Computed values

We ran r2SCAN molecular dynamics on the recoil ejection of SiH from the surface of Si0.5Ge0.5(100)-2×1:H (one per dimer atom) + O (0.8 per nm²) (kick along the outward normal to the group SiH as a whole, which has 1 Si-Si, 1 Si-Ge and 1 Si-O bonds to the surface and whose Si lies 1.38 Å below the highest atom, 1.22 nm² cell at 0 K, one trajectory after a recoil of 11.85 eV) and found that its attractive force drawing SiH back to the surface after 74.5 fs is 0.52 eV/Å.